Calculated properties

Hf4GaC2 (space group Cmcm), (011) facet | r2SCAN meta-GGA | surface energy: 2.32 J/m2
TlIn2F7 (space group C2/m) | r2SCAN+rVV10 | volume: 14.7 Å³/atom
RaPtSi (space group P2_13) | r2SCAN meta-GGA | formation energy: -0.95 eV/atom
Nb10Ge7 (space group P-31m), (2-1-11) surface | r2SCAN meta-GGA | surface energy: 1.96 J/m2
BaSrSn2Se4 (space group P2) | r2SCAN+rVV10 | formation energy: -1.37 eV/atom
NaTi4Ta5C8Sb2 (space group R-3m) | r2SCAN meta-GGA | bulk modulus: 176 GPa
Hf4CN2 (space group C2/m) | r2SCAN meta-GGA | volume: 13.6 Å³/atom
beta-PtAl | r2SCAN meta-GGA | shear modulus: 38 GPa | Young's modulus: 107 GPa
Pb15NiS32 (space group C2) | HSE06 hybrid DFT | net magnetic moment: 0.04 μB/atom
La5IrAs4 (space group I4/m) | r2SCAN+rVV10 | volume: 28.6 Å³/atom
Ni37MnO38 (space group R-3) | r2SCAN+U | formation energy: -1.25 eV/atom
PdAu (space group I41/amd), (112) surface | r2SCAN meta-GGA | surface energy: 1.25 J/m2
germanium arsenide (space group P6_3/m) | r2SCAN meta-GGA | volume: 39.3 Å³/atom
BiTe (space group P-3m1) | r2SCAN+D4 | density: 7.91 g/cm³ | energy above competing phases: 3 meV/atom | states at Fermi level: 0.02 per eV per atom; vs observed: density 8.16 g/cm³ (tsumoite, hexagonal)
HfAlSi (space group Cmcm) | r2SCAN meta-GGA | formation energy: -0.49 eV/atom
Ba6NiBi2 (space group Amm2) | r2SCAN meta-GGA | net magnetic moment: 0.00 μB/atom
Mg15V2O18 (space group C2) | r2SCAN+U | net magnetic moment: 0.00 μB/atom
CoNiBeAl (space group F-43m) | r2SCAN meta-GGA | shear modulus: 101 GPa | Young's modulus: 254 GPa
LiGaAl2O2N2 (space group Pmc2_1) | HSE06 hybrid DFT | net magnetic moment: 0.00 μB/atom
CsTa8B2Te8 (space group P4/m) | r2SCAN meta-GGA | shear modulus: 13 GPa | Young's modulus: 35 GPa
Mg8Ag7Bi (space group P4/mmm) | r2SCAN meta-GGA | volume: 19.1 Å³/atom
Al2CS (space group P-3m1) | r2SCAN+rVV10 | formation energy: -0.73 eV/atom
SrSmInSeS3 (space group Pnma) | r2SCAN+rVV10 | shear modulus: 35 GPa | Young's modulus: 90 GPa
Ca4Al2As2Se3 (space group R-3m) | r2SCAN meta-GGA | volume: 24.8 Å³/atom
Na3La(O2)3 (space group P2_13) | r2SCAN meta-GGA | volume: 12.5 Å³/atom
Ba3W2O9 (space group R-3c) | r2SCAN meta-GGA | density: 7.36 g/cm³ | energy above competing phases: 0 meV/atom | cohesive energy: 6.32 eV/atom
Ba4CuTi3O12 (space group C2/m) | r2SCAN+U | shear modulus: 70 GPa | Young's modulus: 180 GPa
Mg2CdZnS4 (space group I-42m) | r2SCAN meta-GGA | density: 3.29 g/cm³ | energy above competing phases: 20 meV/atom | cohesive energy: 3.48 eV/atom
BaCaZrF8 (space group C2/c) | HSE06 hybrid DFT | theoretical band gap: 8.23 eV
cubic barium tin oxide | B3LYP | formation energy: -2.28 eV/atom
Li5Hf13N16 (space group P2/m) | r2SCAN meta-GGA | shear modulus: 156 GPa | Young's modulus: 376 GPa
MnAuHg (space group I4mm) | OFR2 | density: 14.27 g/cm³ | states at Fermi level: 0.27 per eV per atom